{"compound": "clean (001) surface of C54-type TiSi2", "system": "H2 adsorbed on a full inhibitor layer of bis(dimethylamino)dimethylsilane (bound by SiMe2(NMe2)2 → SiC4H12N* + C2H6N*; 1.3 per nm²), 1.57 nm² supercell", "method": "r2SCAN+rVV10", "remark": "the slab has a lower form", "shortest distance from the molecule's H to the surface's Ti [Å]": 1.96, "elongation of the molecule's most stretched H-H bond on adsorption [%]": 8}
{"compound": "clean TiN(100) surface", "system": "dimethylbis(methylcyclopentadienyl)hafnium adsorbed, 1.78 nm² supercell", "method": "r2SCAN+rVV10", "shortest distance from the molecule's H to the surface's Ti [Å]": 2.36, "net Bader charge of the adsorbed molecule [e]": -0.07}